Simulation summary

According to r2SCAN, Cu3SbS4 (P-43m) has a DOS near EF (about ±0.4 eV) of 0.310 states/eV per atom.